We ran scalar-relativistic MP2 on an isolated pair of neutral Cr and Re atoms (lowest electronic state found, relative to the separate atoms) (remark: not checked against measurements; lacks spin-orbit coupling, which matters here) and found that its interaction energy (1.1 Å apart) is 67.23 eV, its interaction energy (1.8 Å apart) is 0.918 eV and its interaction energy (2 Å apart) is 0.018 eV.
When the isolated neutral Zn–Pd diatomic system (lowest-energy electronic solution found, vs. two non-interacting atoms) is calculated with scalar-relativistic ωB97M-V (remark: not checked against measurements), the interaction energy (0.3 Å apart) is 8664.1 eV, the interaction energy (0.35 Å apart) is 5811.3 eV, the interaction energy (0.4 Å apart) is 4034.3 eV, the interaction energy (0.45 Å apart) is 2908.3 eV, the interaction energy (0.5 Å apart) is 2104.7 eV and the interaction energy (0.6 Å apart) is 1098.2 eV.
When the isolated neutral Ga–I diatomic system (lowest-energy electronic solution found, vs. two non-interacting atoms) is calculated with scalar-relativistic r²SCAN (remark: not checked against measurements), the interaction energy (0.7 Å apart) is 784.9 eV, the interaction energy (0.8 Å apart) is 477.1 eV, the interaction energy (0.9 Å apart) is 290.7 eV, the interaction energy (1 Å apart) is 180.1 eV, the interaction energy (1.1 Å apart) is 114.5 eV and the interaction energy (1.2 Å apart) is 74.32 eV.
When the In + In system (two neutral atoms in free space) (lowest-energy electronic solution found, vs. two non-interacting atoms) is calculated with scalar-relativistic r²SCAN (remark: not checked against measurements), the interaction energy (2.4 Å apart) is -0.805 eV and the interaction energy (2.6 Å apart) is -1.199 eV.
When the isolated neutral Mo–Pt diatomic system (lowest-energy electronic solution found, vs. two non-interacting atoms) is calculated with scalar-relativistic CCSD(T) (remark: not checked against measurements), the interaction energy (0.9 Å apart) is 405.3 eV and the interaction energy (1 Å apart) is 244.3 eV.
When the isolated neutral Cl–Se diatomic system (lowest-energy electronic solution found, vs. two non-interacting atoms) is calculated with scalar-relativistic Hartree-Fock (remark: not checked against measurements), the interaction energy (0.2 Å apart) is 10768.3 eV, the interaction energy (0.25 Å apart) is 6608.1 eV, the interaction energy (0.3 Å apart) is 4282.2 eV, the interaction energy (0.35 Å apart) is 2927.0 eV, the interaction energy (0.4 Å apart) is 2097.9 eV and the interaction energy (0.45 Å apart) is 1553.4 eV.
We ran scalar-relativistic r²SCAN on the isolated neutral N–Sr diatomic system (lowest-energy electronic solution found, vs. two non-interacting atoms) (remark: not checked against measurements) and found that its interaction energy (0.15 Å apart) is 8887.9 eV, its interaction energy (0.2 Å apart) is 5170.5 eV, its interaction energy (0.25 Å apart) is 3348.8 eV, its interaction energy (0.3 Å apart) is 2233.3 eV, its interaction energy (0.35 Å apart) is 1528.2 eV and its interaction energy (0.4 Å apart) is 1076.7 eV.
We ran scalar-relativistic Hartree-Fock on the isolated neutral Al–Kr diatomic system (lowest-energy electronic solution found, vs. two non-interacting atoms) (remark: not checked against measurements) and found that its interaction energy (3 Å apart) is 0.300 eV and its interaction energy (3.25 Å apart) is 0.161 eV.
When the isolated neutral Sr–W diatomic system (lowest-energy electronic solution found, vs. two non-interacting atoms) is calculated with scalar-relativistic PBE0 (remark: not checked against measurements), the interaction energy (0.8 Å apart) is 585.6 eV, the interaction energy (0.9 Å apart) is 362.3 eV and the interaction energy (1 Å apart) is 227.4 eV.
When the isolated neutral Pd–Sb diatomic system (lowest-energy electronic solution found, vs. two non-interacting atoms) is calculated with scalar-relativistic CCSD(T) (remark: not checked against measurements), the interaction energy (1.5 Å apart) is 27.42 eV, the interaction energy (1.6 Å apart) is 16.60 eV, the interaction energy (1.8 Å apart) is 4.922 eV, the interaction energy (2 Å apart) is 0.267 eV, the interaction energy (2.2 Å apart) is -1.208 eV and the interaction energy (2.4 Å apart) is -1.647 eV.
When an isolated pair of neutral He and Zr atoms (lowest electronic state found, relative to the separate atoms) is calculated with scalar-relativistic MP2 (remark: not checked against measurements), the interaction energy (0.3 Å apart) is 725.9 eV, the interaction energy (0.35 Å apart) is 523.7 eV, the interaction energy (0.4 Å apart) is 384.2 eV, the interaction energy (0.45 Å apart) is 284.5 eV, the interaction energy (0.5 Å apart) is 212.9 eV and the interaction energy (0.6 Å apart) is 123.5 eV.
When the isolated neutral Ar–Y diatomic system (lowest-energy electronic solution found, vs. two non-interacting atoms) is calculated with scalar-relativistic Hartree-Fock (remark: not checked against measurements), the interaction energy (3.25 Å apart) is 0.291 eV and the interaction energy (3.5 Å apart) is 0.199 eV.